{"compound": "Ba3MgNb2O9", "space_group": "P-3m1", "system": "Nb on Mg's site", "method": "r2SCAN with HSE06 band edges", "remark": "further charges may be stable", "number of unpaired electrons in the +3 charge state": 0.00, "number of unpaired electrons in the 0 charge state": 3}
{"compound": "Sr₂Ge₃O₈", "space_group": "C2/m", "system": "germanium interstitial", "method": "r2SCAN with HSE06 band edges", "number of unpaired electrons in the +4 charge state": 0.00, "number of unpaired electrons in the +2 charge state": 0.00, "number of unpaired electrons in the +1 charge state": 1, "number of unpaired electrons in the 0 charge state": 0.00, "number of unpaired electrons in the -2 charge state": 0.00}
{"compound": "Ba₂AgSb", "space_group": "Fm3̄m", "system": "oxygen on the antimony site", "method": "r2SCAN+rVV10 with HSE06 band edges", "number of unpaired electrons in the +1 charge state": 0.00, "number of unpaired electrons in the 0 charge state": 1}
{"compound": "Pr₅Si₂O₈(SeO₃)₃F", "space_group": "P1̄", "system": "phosphorus on the silicon site, Wyckoff site 2i, x = 0.12, y = 0.72, z = 0.38", "method": "r2SCAN with HSE06 band edges", "number of unpaired electrons in the +1 charge state": 0.00, "number of unpaired electrons in the 0 charge state": 1, "number of unpaired electrons in the -1 charge state": 0.00}
{"compound": "Y₃Au₃Bi₄", "space_group": "I4̄3d", "system": "bismuth vacancy defect", "method": "r2SCAN+rVV10 with HSE06 band edges", "number of unpaired electrons in the +1 charge state": 0.00, "number of unpaired electrons in the 0 charge state": 1}
{"compound": "Na₂SiO₂(OH)₂·4H₂O", "space_group": "P1̄", "system": "hydrogen vacancy defect, Wyckoff site 2i, x = 0.28, y = 0.92, z = 0.44", "method": "r2SCAN+rVV10 with HSE06 band edges", "number of unpaired electrons in the +1 charge state": 0.00, "number of unpaired electrons in the 0 charge state": 1, "number of unpaired electrons in the -1 charge state": 0.00}
{"compound": "MgSiO₃ orthopyroxene", "system": "magnesium vacancy defect, direct coordinates 0.14 0.12 0.51, Wyckoff symbol 8c", "method": "r2SCAN with HSE06 band edges", "number of unpaired electrons in the +2 charge state": 2, "number of unpaired electrons in the 0 charge state": 2, "number of unpaired electrons in the -1 charge state": 1, "number of unpaired electrons in the -2 charge state": 0.00}
{"compound": "Ba₃CdTa₂O₉", "space_group": "P3̄m1", "system": "tungsten on the tantalum site", "method": "r2SCAN with HSE06 band edges", "remark": "further charges may be stable", "number of unpaired electrons in the +1 charge state": 0.00, "number of unpaired electrons in the 0 charge state": 1, "number of unpaired electrons in the -1 charge state": 2, "number of unpaired electrons in the -2 charge state": 3}
{"compound": "Y₂(CN₂)₃", "space_group": "C2/m", "system": "nitrogen interstitial", "method": "r2SCAN with HSE06 band edges", "number of unpaired electrons in the +2 charge state": 1, "number of unpaired electrons in the +1 charge state": 0.00, "number of unpaired electrons in the 0 charge state": 1, "number of unpaired electrons in the -1 charge state": 0.00, "number of unpaired electrons in the -3 charge state": 0.00}
{"compound": "2H β-GaSe", "system": "bromine on the selenium site", "method": "r2SCAN+rVV10 with HSE06 band edges", "number of unpaired electrons in the +1 charge state": 0.00, "number of unpaired electrons in the 0 charge state": 1, "number of unpaired electrons in the -1 charge state": 0.00}
{"compound": "Ca2Ge7O16", "space_group": "P-4b2", "system": "V on Ge's site, site 4g at 0.37 0.87 0", "method": "r2SCAN with HSE06 band edges", "number of unpaired electrons in the +1 charge state": 0.00, "number of unpaired electrons in the 0 charge state": 1, "number of unpaired electrons in the -1 charge state": 2}
{"compound": "Lu₂O₂(O₂)", "space_group": "C2/m", "system": "chlorine on the oxygen site, Wyckoff site 4i, x = 0.4, y = 0, z = 0.55", "method": "r2SCAN with HSE06 band edges", "number of unpaired electrons in the +1 charge state": 0.00, "number of unpaired electrons in the 0 charge state": 1, "number of unpaired electrons in the -1 charge state": 0.00}
{"compound": "wurtzite BeO", "system": "lithium interstitial defect", "method": "r2SCAN with HSE06 band edges", "remark": "further charges may be stable", "number of unpaired electrons in the +1 charge state": 0.00, "number of unpaired electrons in the 0 charge state": 1}
{"compound": "AgCd₂GaSe₄", "space_group": "I4̄2m", "system": "cobalt on the gallium site", "method": "r2SCAN+rVV10 with HSE06 band edges", "number of unpaired electrons in the 0 charge state": 4, "number of unpaired electrons in the -1 charge state": 3}
{"compound": "trigonal Se", "space_group": "P3₁21", "system": "substitutional bromine dopant", "method": "r2SCAN+rVV10 with HSE06 band edges", "number of unpaired electrons in the +1 charge state": 0.00, "number of unpaired electrons in the 0 charge state": 1, "number of unpaired electrons in the -1 charge state": 0.00}
{"compound": "CdAl4As4Se", "space_group": "R3m", "system": "Co on Al's site, site 3a at 0 0 0.4", "method": "r2SCAN with HSE06 band edges", "number of unpaired electrons in the +1 charge state": 1, "number of unpaired electrons in the -1 charge state": 3}
{"compound": "Th₂O(PO₄)₂", "space_group": "Cmce", "system": "lanthanum on the thorium site", "method": "r2SCAN with HSE06 band edges", "number of unpaired electrons in the +2 charge state": 1, "number of unpaired electrons in the +1 charge state": 0.00, "number of unpaired electrons in the 0 charge state": 1, "number of unpaired electrons in the -1 charge state": 0.00}
{"compound": "As2SeS2", "space_group": "P21/c", "system": "N on S's site, site 4e at 0.37 0.63 0.38", "method": "r2SCAN+rVV10 with HSE06 band edges", "remark": "further charges may be stable", "number of unpaired electrons in the +2 charge state": 1, "number of unpaired electrons in the 0 charge state": 1, "number of unpaired electrons in the -1 charge state": 0.00}
{"compound": "BaAl(BO₃)F₂", "space_group": "P6̄2c", "system": "aluminum vacancy defect", "method": "r2SCAN with HSE06 band edges", "number of unpaired electrons in the +2 charge state": 1, "number of unpaired electrons in the +1 charge state": 2, "number of unpaired electrons in the 0 charge state": 3, "number of unpaired electrons in the -1 charge state": 2, "number of unpaired electrons in the -2 charge state": 1, "number of unpaired electrons in the -3 charge state": 0.00}
{"compound": "DyAl₃Cl₁₂", "space_group": "P3₁12", "system": "magnesium on the aluminum site, Wyckoff position 3b (0.93, 0.07, 5/6)", "method": "r2SCAN+rVV10 with HSE06 band edges", "remark": "further charges may be stable", "number of unpaired electrons in the 0 charge state": 1, "number of unpaired electrons in the -1 charge state": 0.00}
{"compound": "SrLaGaO₄", "space_group": "I4mm", "system": "oxygen vacancy defect, 4b site (0, 0.5, 0.15)", "method": "r2SCAN with HSE06 band edges", "remark": "further charges may be stable", "number of unpaired electrons in the +2 charge state": 0.00, "number of unpaired electrons in the +1 charge state": 1, "number of unpaired electrons in the 0 charge state": 0.00}
{"compound": "NaInSnS₄", "space_group": "I4̄", "system": "sulfur vacancy defect", "method": "r2SCAN+rVV10 with HSE06 band edges", "number of unpaired electrons in the +2 charge state": 0.00, "number of unpaired electrons in the 0 charge state": 0.00, "number of unpaired electrons in the -1 charge state": 1, "number of unpaired electrons in the -2 charge state": 0.00}
{"compound": "V₂O₅", "space_group": "Pnma", "system": "hydrogen interstitial defect", "method": "r2SCAN+rVV10 with HSE06 band edges", "number of unpaired electrons in the +1 charge state": 0.00, "number of unpaired electrons in the 0 charge state": 1}
{"compound": "MgCdSi₂As₄", "space_group": "I4̄", "system": "silicon vacancy defect, Wyckoff 2d, x = 0, y = 0.5, z = 0.75", "method": "r2SCAN with HSE06 band edges", "remark": "further charges may be stable", "number of unpaired electrons in the +2 charge state": 0.00, "number of unpaired electrons in the +1 charge state": 1, "number of unpaired electrons in the 0 charge state": 0.00, "number of unpaired electrons in the -3 charge state": 1, "number of unpaired electrons in the -4 charge state": 0.00}